Simulation summary

crystal & functional & density of states within about 0.2 eV of the Fermi level [states/eV per atom] & mean Fermi velocity [10⁵ m/s] \\
\hline
α-Ta & SCAN & 1.293 & 6.257 \\